Computed values

crystal, symmetry, functional, result
SrPdAg3, P21/m, DFT (r2SCAN), mean interband ε2 from 800 to 2500 nm 37
Cs2SrThSe4, P2/m, hybrid DFT (HSE06), theoretical band gap 2.64 eV